monolayer MoS2 on a polar monolayer of CuGaP2Se6, 2×2 on 1×1 cells, the polar layer strained to fit, as the polar layer's dipole switches from away from MoS2 to toward it by HSE06 on r²SCAN+rVV10 geometries (remark: not checked against measurements) -> VBO change (MoS2 edge minus polar-layer edge) -0.303 eV, Δ[E_CBM(MoS2) − E_CBM(polar layer)] -0.338 eV, change in the interlayer electrostatic potential offset (mean over MoS2 atoms minus mean over polar-layer atoms) 0.309 V
monolayer SnS2 on a polar monolayer of α-In2Se3-type Ga2S3, 1×1 on 1×1 cells, the polar layer strained to fit, as the polar layer's dipole switches from away from SnS2 to toward it by rev-vdW-DF2 with spin-orbit coupling (remark: not checked against measurements) -> VBO change (SnS2 edge minus polar-layer edge) -1.313 eV, Δ[E_CBM(SnS2) − E_CBM(polar layer)] -1.504 eV, change in the interlayer electrostatic potential offset (mean over SnS2 atoms minus mean over polar-layer atoms) 1.274 V
monolayer PtSe2 on a polar monolayer of α-In2Se3-type Ga2S3, 1×1 on 1×1 cells, the polar layer strained to fit, as the polar layer's dipole switches from away from PtSe2 to toward it by HSE06 on r²SCAN+rVV10 geometries (remark: not checked against measurements) -> VBO change (PtSe2 edge minus polar-layer edge) -1.516 eV, Δ[E_CBM(PtSe2) − E_CBM(polar layer)] -1.588 eV, change in the interlayer electrostatic potential offset (mean over PtSe2 atoms minus mean over polar-layer atoms) 1.494 V
single-layer BN stacked on polar single-layer Al2Se3 with the α-In2Se3 structure, √7×√7 on √3×√3 cells, rotated by 11°, the polar layer strained to fit, as the polar layer's dipole switches from away from BN to toward it by rev-vdW-DF2 with spin-orbit coupling (remark: not checked against measurements) -> VBO change (BN edge minus polar-layer edge) -1.674 eV, change in the interlayer electrostatic potential offset (mean over BN atoms minus mean over polar-layer atoms) 1.659 V
single-layer MoS2 stacked on polar single-layer Ga2S3 with the α-In2Se3 structure, 2×2 on √3×√3 cells, rotated by 30°, the polar layer strained to fit, as the polar layer's dipole switches from away from MoS2 to toward it by rev-vdW-DF2 with spin-orbit coupling (remark: not checked against measurements) -> VBO change (MoS2 edge minus polar-layer edge) -1.308 eV, change in the interlayer electrostatic potential offset (mean over MoS2 atoms minus mean over polar-layer atoms) 1.299 V
monolayer H-MoTe2 on a polar monolayer of CuInP2S6, √3×√3 on 1×1 cells, rotated by 30°, the polar layer strained to fit, as the polar layer's dipole switches from away from H-MoTe2 to toward it by HSE06 on r²SCAN+rVV10 geometries (remark: not checked against measurements) -> change in the valence band offset (H-MoTe2's edge minus the polar layer's) -0.592 eV, change in the conduction band offset (H-MoTe2's edge minus the polar layer's) -0.666 eV, change in the mean electrostatic potential at H-MoTe2's atoms relative to the polar layer's 0.613 V
monolayer MoS2 on a polar monolayer of CuInP2S6, 2×2 on 1×1 cells, the polar layer strained to fit, as the polar layer's dipole switches from away from MoS2 to toward it by rev-vdW-DF2 with spin-orbit coupling (remark: not checked against measurements) -> VBO change (MoS2 edge minus polar-layer edge) -0.367 eV, Δ[E_CBM(MoS2) − E_CBM(polar layer)] -0.449 eV, change in the interlayer electrostatic potential offset (mean over MoS2 atoms minus mean over polar-layer atoms) 0.395 V